Calculated properties

Calculations on orthorhombic LiFeN (Pmn2_1) with r²SCAN yield a volume of 10.7 Å³/atom. With r2SCAN+rVV10, we obtain for rhombohedral CuGa (R-3m) a calculated band gap of 0.00 eV. With r2SCAN+rVV10, we obtain for BaSiS3 (P212121) a density of 3.49 g/cm³ and a cohesive energy of 4.82 eV/atom. With r²SCAN, we obtain for tetragonal La2WN2 (P4/nmm) a shear modulus of 60 GPa and a Young's modulus of 159 GPa. Calculations on TlWF6 (R-3) with r2SCAN+rVV10 yield a largest atomic moment of 0.43 μB, a magnetisation of 0.10 T and a lead of parallel spins over the best other order of 0.0 meV per magnetic atom. With r2SCAN+rVV10, we obtain for tetragonal ZnPtTe2 (P4_2/mmc) a volume of 27.1 Å³/atom. Calculations on Na3Fe2O5 (P-1) with r2SCAN+U yield a largest atomic moment of 3.96 μB, a magnetisation of 0.00 T and a lead of parallel spins over the best other order of -6 meV per magnetic atom. With r²SCAN, we obtain for triclinic Li10Ge5IrO18 (P1) an energy above competing phases of 40 meV/atom. With r2SCAN+U, we obtain for trigonal KFeGeO4 (P321) an energy of formation of -1.84 eV/atom. Calculations on tetragonal NbSiO4 (I4_1/amd) with r²SCAN yield a volume of 10.7 Å³/atom. Calculations on tetragonal LiMg6NiO8 (P4/mmm) with r²SCAN yield a density of 3.89 g/cm³, an energy above competing phases of 34 meV/atom, a cohesive energy of 5.04 eV/atom and a states at Fermi level of 0.07 per eV per atom. With r²SCAN, we obtain for orthorhombic CuMgGaO4 (Imma) a largest atomic moment of 1.01 μB, a magnetisation of 0.00 T and a lead of parallel spins over the best other order of -39 meV per magnetic atom. Calculations on CrB-type LaGa with r²SCAN yield a largest atomic moment of 0.03 μB, a magnetisation of 0.02 T and a size of the spin polarisation at Fermi level of 42 %. With r²SCAN, we obtain for orthorhombic CuAl2PN4 (Pmn2_1) a volume of 10.0 Å³/atom. With r²SCAN, we obtain for trigonal Pa3Os2RhP3 (P3m1) (wavelength: 633, thickness: 10) a least plasma energy over polarisations of 2.09 eV, a reflectance at 633 nm of 55 %, a plasmonic quality −ε1/ε2 at 633 nm of 0.00, a lightness L* of 78, a redness a* of 2 and a yellowness b* of 2. Calculations on rhombohedral Sc2RhAl3 (R-3m) with r²SCAN yield a density of 4.43 g/cm³, an energy above competing phases of 29 meV/atom, a cohesive energy of 4.83 eV/atom and a states at Fermi level of 0.59 per eV per atom.